Calculated properties

Y2ScZn6Al6 (Fmmm), +2.4% strain along the [001] axis, no transverse cell relaxation by BEEF-vdW -> mean density of states in a window of roughly ±0.4 eV centred on EF 0.299 states/eV per atom
Ti5BSn3 (P63/mcm) by r2SCAN meta-GGA -> mean density of states in a window of roughly ±0.4 eV centred on EF 0.679 states/eV per atom